{"formula": "electron-induced dipolar dissociation of gaseous TaF₃Cl into Cl⁻ and TaF₃⁺", "xc": "r2SCAN-D4//ωB97X-D3(BJ)", "remark": "not checked against measurements", "thermodynamic energy threshold E_thr at 0 K [eV]": 8.84}
{"formula": "AlN(0001) surface with 3/4 of the topmost Al atoms terminated by NH₂ and the remaining 1/4 by NH₃", "case": "surface N atom (bonded to 3 H and Al; donating an H bond to Cl, donating 2 H bonds to N; 0.1 Å below the adsorbate-free surface's top heavy atom) beside reacted HCl (split into Cl (with no bond to the surface) and H (on N)), coverage 1.00 per nm²", "xc": "r2SCAN on r2SCAN+rVV10 geometries", "remark": "the slab has an unscreened polarization field; other products may be lower", "Bader effective charge of nitrogen in the ground state [e]": -1.57, "q_Bader(N) with the core hole (hole charge included) [e]": -1.43}